| compound | space group | system | theory | distance between Ta and its nearest neighbor Te in the +2 charge state [Å] | Δr(Ta) from the lattice site, q = +2 [Å] | distance between Ta and its nearest neighbor Te in the +1 charge state [Å] | Δr(Ta) from the lattice site, q = +1 [Å] | distance between Ta and its nearest neighbor Te in the 0 charge state [Å] | Δr(Ta) from the lattice site, q = 0 [Å] |
|---|---|---|---|---|---|---|---|---|---|
| BiSbTe$_3$ | #10 | Ta$_\text{Sb}$ center, alloy with an ordered atomic arrangement | HSE | 2.76 | 0.13 | 2.80 | 0.15 | 2.81 | 0.12 |